Computed values

zinc-blende Ge0.5Si0.5, Pb substituting for Ge, ordered structure, neutral charge state, defect concentration 1×10²⁰ cm⁻³ / r2SCAN + T-matrix and Boltzmann transport (remark: this method missed its lab check; the real, disordered material conducts heat much less well) / κph at T = 200 K 56.0 W/(m·K) / κph at T = 400 K 34.7 W/(m·K) / κph at T = 600 K 26.5 W/(m·K)
gas-phase reaction HfEtCl3 → HfEtCl2 + Cl / a collision-limit estimate on PBE0-D3(BJ) (remark: not checked against measurements) / log10(k∞,max/s⁻¹) at 200 °C -40.1 / log10(k∞,max/s⁻¹) at 300 °C -30.1 / log10(k∞,max/s⁻¹) at 400 °C -23.1
Ta,N-codoped monoclinic ZrO2 (P21/c) with Ta on 12.5% of cation sites and N on 6.25% of anion sites, zero pressure, one Zr28Ta4O60N4 SQS / LDA (remark: not checked against measurements) / min(apc, bpc, cpc) 5.071 Å / length of the middle pseudocubic axis 5.149 Å / longest pseudocubic axis 5.244 Å
amorphous phase of InGaZnO4 (270 K/ps quench), O atom (bonded to 2 In, 1 Ga and 1 Zn at 1.93 to 2.22 Å), defect-free quenched configuration #4 / HSE06 on r2SCAN geometries (remark: such values missed their lab check; a learned potential made the glass) / C_Q(¹⁷O) -2.57 MHz
the gas-phase dissociation AlMe2Cl → AlMe2 + Cl / r2SCAN-D4//ωB97X-D3(BJ) (remark: not checked against measurements) / bond dissociation energy (BDE) at 0 K 5.20 eV
a Ga vacancy with added 2 H near the interface of amorphous SiO2 on amorphous InGaZnO4 (model 2), 2.4 Å into the amorphous InGaZnO4 from interface 1 / TASK (remark: one site in one model; shallow levels aren't counted; includes a wider rearrangement of the stack) / equilibrium trap charge state with EF at Ev of a-InGaZnO4 3 e / stable charge state at the CBM of amorphous InGaZnO4 -1 e
the gas-phase dissociative ionization e⁻ + WO2Cl → WOCl⁺ + O + 2 e⁻ / CCSD(T)//ωB97X-D3(BJ) (remark: not checked against measurements; some of this molecule's thresholds have a large triples correction) / 0 K thermochemical limit for the reaction 15.64 eV
α-cristobalite SiO2(101) with 4.9 Q³ silanols/nm², C atom (in C7H11HfO2; bonded to 3 H and O) of the adsorbed product of the step O-Hf(MeCp)2(OMe)* + H2O → O-Hf(MeCp)(OH)(OMe)* + MeCpH (earlier: Hf(MeCp)2Me(OMe) binds at O-H and loses Me as CH4), adsorbed at a surface density of 0.61 × 10¹⁴ per cm² / r2SCAN ΔSCF on r2SCAN+rVV10 geometries (remark: its lab check passed, but had no case like this; the product may have lower forms) / EB(C 1s) (adsorbate-free surface E_vac = 0, calibrated to one experimental line) 292.01 eV